Calculated properties

Crystal, Symmetry, Functional, Result
PuHSe, P-6m2, r2SCAN, plasma frequency 0.59 eV; root mean square (RMS) electron velocity on the Fermi surface 1.51 ×10⁵ m/s; figure of merit ρ0λ 286 ×10⁻¹⁶ Ω m²; minimum plasma frequency 0.37 eV; largest principal value of ωp 0.88 eV; ρλ along the most favorable axis 152 ×10⁻¹⁶ Ω m²
rhombohedral Cu15Mg2Y2, R-3m, r2SCAN, plasma frequency 4.95 eV; root mean square (RMS) electron velocity on the Fermi surface 5.20 ×10⁵ m/s; figure of merit ρ0λ 11.2 ×10⁻¹⁶ Ω m²; minimum plasma frequency 4.91 eV; largest principal value of ωp 4.98 eV; ρλ along the most favorable axis 11.0 ×10⁻¹⁶ Ω m²
orthorhombic GaCo2Ca2C, Immm, r2SCAN, plasma frequency 2.74 eV; root mean square (RMS) electron velocity on the Fermi surface 3.24 ×10⁵ m/s; figure of merit ρ0λ 25.2 ×10⁻¹⁶ Ω m²; minimum plasma frequency 0.74 eV; largest principal value of ωp 3.67 eV; ρλ along the most favorable axis 16.3 ×10⁻¹⁶ Ω m²
tetragonal Sn2Au2Ni, I41/amd, r2SCAN, plasma frequency 6.21 eV; root mean square (RMS) electron velocity on the Fermi surface 8.24 ×10⁵ m/s; figure of merit ρ0λ 11.5 ×10⁻¹⁶ Ω m²; minimum plasma frequency 5.12 eV; largest principal value of ωp 6.69 eV; ρλ along the most favorable axis 10.4 ×10⁻¹⁶ Ω m²
Ta2SiC, P63/mmc, r2SCAN, plasma frequency 4.58 eV; root mean square (RMS) electron velocity on the Fermi surface 6.27 ×10⁵ m/s; figure of merit ρ0λ 15.5 ×10⁻¹⁶ Ω m²; minimum plasma frequency 4.12 eV; largest principal value of ωp 5.38 eV; ρλ along the most favorable axis 11.8 ×10⁻¹⁶ Ω m²
tetragonal Ag4Pd5Mg, P4/mmm, r2SCAN, plasma frequency 5.97 eV; root mean square (RMS) electron velocity on the Fermi surface 10.3 ×10⁵ m/s; figure of merit ρ0λ 14.4 ×10⁻¹⁶ Ω m²; minimum plasma frequency 5.66 eV; largest principal value of ωp 6.12 eV; ρλ along the most favorable axis 13.5 ×10⁻¹⁶ Ω m²
CrTiSe4, P2/m, r2SCAN+rVV10, plasma frequency 2.86 eV; root mean square (RMS) electron velocity on the Fermi surface 4.25 ×10⁵ m/s; figure of merit ρ0λ 28.0 ×10⁻¹⁶ Ω m²; minimum plasma frequency 2.23 eV; largest principal value of ωp 3.50 eV; ρλ along the most favorable axis 19.1 ×10⁻¹⁶ Ω m²
AuZn2Ga, P21/m, r2SCAN, plasma frequency 7.00 eV; root mean square (RMS) electron velocity on the Fermi surface 11.3 ×10⁵ m/s; figure of merit ρ0λ 12.0 ×10⁻¹⁶ Ω m²; minimum plasma frequency 6.46 eV; largest principal value of ωp 7.60 eV; ρλ along the most favorable axis 10.4 ×10⁻¹⁶ Ω m²
orthorhombic Ga8Mg3La3, Immm, r2SCAN, plasma frequency 3.05 eV; root mean square (RMS) electron velocity on the Fermi surface 4.54 ×10⁵ m/s; figure of merit ρ0λ 26.0 ×10⁻¹⁶ Ω m²; minimum plasma frequency 2.77 eV; largest principal value of ωp 3.36 eV; ρλ along the most favorable axis 20.1 ×10⁻¹⁶ Ω m²
tetragonal InMg2Y, P4/mmm, r2SCAN, plasma frequency 4.89 eV; root mean square (RMS) electron velocity on the Fermi surface 6.70 ×10⁵ m/s; figure of merit ρ0λ 14.7 ×10⁻¹⁶ Ω m²; minimum plasma frequency 4.47 eV; largest principal value of ωp 5.08 eV; ρλ along the most favorable axis 13.5 ×10⁻¹⁶ Ω m²
tetragonal Y5Ge3, I4/mcm, r2SCAN, plasma frequency 1.65 eV; root mean square (RMS) electron velocity on the Fermi surface 2.07 ×10⁵ m/s; figure of merit ρ0λ 42.8 ×10⁻¹⁶ Ω m²; minimum plasma frequency 1.65 eV; largest principal value of ωp 1.66 eV; ρλ along the most favorable axis 41.7 ×10⁻¹⁶ Ω m²
tetragonal ZnAgMg2, P4/mmm, r2SCAN, plasma frequency 8.01 eV; root mean square (RMS) electron velocity on the Fermi surface 12.8 ×10⁵ m/s; figure of merit ρ0λ 10.1 ×10⁻¹⁶ Ω m²; minimum plasma frequency 7.82 eV; largest principal value of ωp 8.10 eV; ρλ along the most favorable axis 9.84 ×10⁻¹⁶ Ω m²
cubic Cu4IrHf, F-43m, r2SCAN, plasma frequency 3.54 eV; root mean square (RMS) electron velocity on the Fermi surface 2.72 ×10⁵ m/s; figure of merit ρ0λ 11.4 ×10⁻¹⁶ Ω m²
rhombohedral GaIrBa2, R3m, r2SCAN+rVV10, plasma frequency 2.63 eV; root mean square (RMS) electron velocity on the Fermi surface 3.19 ×10⁵ m/s; figure of merit ρ0λ 25.2 ×10⁻¹⁶ Ω m²; minimum plasma frequency 1.81 eV; largest principal value of ωp 2.95 eV; ρλ along the most favorable axis 19.9 ×10⁻¹⁶ Ω m²
rhombohedral UCsSeS, R3m, r2SCAN+rVV10, plasma frequency 0.81 eV; root mean square (RMS) electron velocity on the Fermi surface 2.90 ×10⁵ m/s; figure of merit ρ0λ 246 ×10⁻¹⁶ Ω m²; minimum plasma frequency 0.28 eV; largest principal value of ωp 0.97 eV; ρλ along the most favorable axis 172 ×10⁻¹⁶ Ω m²
Ti3CrAl2, Cmmm, r2SCAN, plasma frequency 1.53 eV; root mean square (RMS) electron velocity on the Fermi surface 2.28 ×10⁵ m/s; figure of merit ρ0λ 50.9 ×10⁻¹⁶ Ω m²; minimum plasma frequency 1.46 eV; largest principal value of ωp 1.59 eV; ρλ along the most favorable axis 47.4 ×10⁻¹⁶ Ω m²
tetragonal Rh5Y4Ca, P4/mmm, r2SCAN, plasma frequency 4.62 eV; root mean square (RMS) electron velocity on the Fermi surface 6.68 ×10⁵ m/s; figure of merit ρ0λ 16.8 ×10⁻¹⁶ Ω m²; minimum plasma frequency 4.31 eV; largest principal value of ωp 5.19 eV; ρλ along the most favorable axis 15.2 ×10⁻¹⁶ Ω m²
cubic Co4Fe3Mn, Im-3m, r2SCAN, plasma frequency 5.55 eV; root mean square (RMS) electron velocity on the Fermi surface 8.82 ×10⁵ m/s; figure of merit ρ0λ 14.9 ×10⁻¹⁶ Ω m²; spin polarisation of the current 93 %
tetragonal Al2Pt3Nb, P4/mmm, r2SCAN, plasma frequency 5.45 eV; root mean square (RMS) electron velocity on the Fermi surface 6.15 ×10⁵ m/s; figure of merit ρ0λ 11.8 ×10⁻¹⁶ Ω m²; minimum plasma frequency 5.35 eV; largest principal value of ωp 5.50 eV; ρλ along the most favorable axis 11.2 ×10⁻¹⁶ Ω m²
monoclinic Ga3Co2Y2, C2/m, r2SCAN, plasma frequency 2.39 eV; root mean square (RMS) electron velocity on the Fermi surface 2.52 ×10⁵ m/s; figure of merit ρ0λ 23.4 ×10⁻¹⁶ Ω m²; minimum plasma frequency 2.12 eV; largest principal value of ωp 2.58 eV; ρλ along the most favorable axis 20.5 ×10⁻¹⁶ Ω m²
MnPd5Cu6, Immm, r2SCAN, plasma frequency 5.10 eV; root mean square (RMS) electron velocity on the Fermi surface 6.84 ×10⁵ m/s; figure of merit ρ0λ 13.6 ×10⁻¹⁶ Ω m²; minimum plasma frequency 4.96 eV; largest principal value of ωp 5.20 eV; ρλ along the most favorable axis 13.0 ×10⁻¹⁶ Ω m²
tetragonal Ga3NiBa, I4mm, r2SCAN, plasma frequency 4.82 eV; root mean square (RMS) electron velocity on the Fermi surface 5.70 ×10⁵ m/s; figure of merit ρ0λ 12.9 ×10⁻¹⁶ Ω m²; minimum plasma frequency 3.96 eV; largest principal value of ωp 5.20 eV; ρλ along the most favorable axis 10.9 ×10⁻¹⁶ Ω m²
D019 GaFe3, -, r2SCAN, plasma frequency 4.70 eV; root mean square (RMS) electron velocity on the Fermi surface 4.75 ×10⁵ m/s; figure of merit ρ0λ 13.3 ×10⁻¹⁶ Ω m²; minimum plasma frequency 3.95 eV; largest principal value of ωp 5.93 eV; ρλ along the most favorable axis 9.56 ×10⁻¹⁶ Ω m²
hexagonal PdLa6Ge2, P-62m, r2SCAN, plasma frequency 1.87 eV; root mean square (RMS) electron velocity on the Fermi surface 2.08 ×10⁵ m/s; figure of merit ρ0λ 32.1 ×10⁻¹⁶ Ω m²; minimum plasma frequency 1.78 eV; largest principal value of ωp 2.05 eV; ρλ along the most favorable axis 26.8 ×10⁻¹⁶ Ω m²